Q: What does B3LYP-D4/C-PCM with no outer waters give for the dication [Co(C3H3NS)(H2O)5]²⁺ in water (octahedral, quartet, ligand bound by 1 ring N; ligand, in any protonation state: thiazole)?
A: The bond length from Co to the ligand's ring N is 2.100 Å, the shortest bond length from Co to water is 2.122 Å and the longest bond length from Co to water is 2.145 Å.